DFT results

According to GFN1-xTB (tight binding), GaAl3AsP2Sb [Amm2] has a polycrystalline longitudinal elastic wave velocity v_l of 5.330 km/s, an isotropic aggregate V_S of 2.734 km/s and a Θ_D (elastic) of 322.2 K.
At the DFT-HSE06 level, CGeSi₈Sn₂ [Cm] shows a polycrystalline longitudinal elastic wave velocity v_l of 6.932 km/s, an isotropic aggregate V_S of 4.149 km/s and a Θ_D (elastic) of 499.0 K.
According to DFT (LDA), MgCdHg2Te4 [P-42m] has a polycrystalline longitudinal elastic wave velocity v_l of 3.142 km/s, an isotropic aggregate V_S of 1.402 km/s and a Θ_D (elastic) of 146.4 K.
According to DFT-PBEsol, Al₂MoRu₃ [Cmmm] has a polycrystalline longitudinal elastic wave velocity v_l of 6.653 km/s, an isotropic aggregate V_S of 3.593 km/s and a Θ_D (elastic) of 499.6 K.
According to DFT-PBEsol, K₃Lu₃S₄Se₂ [C2/m] has a polycrystalline longitudinal elastic wave velocity v_l of 3.982 km/s, an isotropic aggregate V_S of 2.305 km/s and a Θ_D (elastic) of 259.4 K.
According to SevenNet-l3i5 (machine-learned potential), AgLaMg₂ [F4̄3m] has a polycrystalline longitudinal elastic wave velocity v_l of 3.571 km/s, an isotropic aggregate V_S of 1.677 km/s and a Θ_D (elastic) of 191.7 K.
At the PET-OMAD-S (machine-learned potential) level, AlCuNiZr [F4̄3m] shows a polycrystalline longitudinal elastic wave velocity v_l of 5.242 km/s, an isotropic aggregate V_S of 2.382 km/s and a Θ_D (elastic) of 329.7 K.
According to PET-OMat-S (machine-learned potential), Co3CuN [Pm-3m] has a polycrystalline longitudinal elastic wave velocity v_l of 6.024 km/s, an isotropic aggregate V_S of 3.232 km/s and a Θ_D (elastic) of 493.3 K.